Simulation summary

HSE06 predicts that Au5Cu3 intermetallic in P4/mmm has a DOS within ~0.4 eV of EF of 0.211 states/eV per atom. r²SCAN-L predicts that P substituting for Se (next to 1 Nb and 2 Ti) in a sheet of Nb2TiSe6 (1 in 18) has a DOS within ~0.4 eV of EF of 0.491 states/eV per atom.